Calculated properties

[r2SCAN meta-GGA] fluorine adsorption system on fcc rhodium (110) with one adsorbed atom per cell, A = 123 Å² per surface cell: d(Rh–F), mean over bonds between added atoms and substrate = 2.11 Å